Simulation summary

Within transition-state theory on optB88-vdW//r2SCAN+rVV10, RuO4 adsorbed on a full inhibitor layer of butyltrihydroxysilane (bound by Si(nBu)(OH)3 → SiC4H11O3* + ½ H2; 5.6 per nm²) on bare TiN(100) slab (surface cell area 1.78 nm², p = 10 Pa) (remark: not checked against measurements; with estimated vibrations) is found to have a log10(θ) at adsorption-desorption equilibrium for the intact molecule, 250 °C, reactions ignored of -6.1. MoCl5 adsorbed on a full inhibitor layer of (dimethylamino)trimethylsilane (bound by SiMe3(NMe2) + F* → C2H6N* + SiC3H9F; 2.5 per nm²) on amorphous HfO2 bearing 6.7 fluorine atoms per square nanometer (surface cell area 1.19 nm², p = 10 Pa) was studied in transition-state theory on HSE06-D3(BJ)//r2SCAN+rVV10 (remark: not checked against measurements; one patch of a glass that a learned potential made; the slab has a lower form; with estimated vibrations), where its log10(θ) at adsorption-desorption equilibrium for the intact molecule, 400 °C, reactions ignored equals -4.4. Within transition-state theory on optB88-vdW//r2SCAN+rVV10, RuO4 adsorbed on a full inhibitor layer of (dimethylamino)dimethyl(octyl)silane (bound by SiMe2(nOct)(NMe2) + H* → SiC10H23* + C2H7N; 2.8 per nm²) on a-SiO2 with an OH site density of 4.1 sites/nm² (surface cell area 1.45 nm², p = 10 Pa) (remark: not checked against measurements; one patch of a glass that a learned potential made; the slab has a lower form; with estimated vibrations) is found to have a log10(θ) at adsorption-desorption equilibrium for the intact molecule, 250 °C, reactions ignored of -5.7. Within transition-state theory on optB88-vdW//r2SCAN+rVV10, trimethylaluminium adsorbed on a full inhibitor layer of butanethiol (bound by BuSH → C4H9S* + ½ H2; 6.1 per nm²) on clean (110) facet of W (surface cell area 1.48 nm², p = 10 Pa) (remark: not checked against measurements; with estimated vibrations) is found to have a log10(θ) at adsorption-desorption equilibrium for the intact molecule, 250 °C, reactions ignored of -8.5. (cyclopentadienyl)tris(dimethylamido)hafnium adsorbed on clean (100) facet of Cu (surface cell area 1.01 nm², p = 10 Pa) was studied in transition-state theory on r2SCAN+rVV10 (remark: crowded by its periodic images; the adsorbed molecule has a nearly broken bond), where its log10(θ) at adsorption-desorption equilibrium for the intact molecule, 250 °C, reactions ignored equals 0.0. Within transition-state theory on r2SCAN+rVV10, bis(ethylcyclopentadienyl)ruthenium adsorbed on a full inhibitor layer of butanethiol (bound by BuSH → C4H9S* + ½ H2; 5.7 per nm²) on Ru(0001) with a (2×2) overlayer of 0.25 ML O in hcp hollow sites (surface cell area 1.76 nm², p = 10 Pa) (remark: not checked against measurements; with estimated vibrations) is found to have a log10(θ) at adsorption-desorption equilibrium for the intact molecule, 250 °C, reactions ignored of -9.9.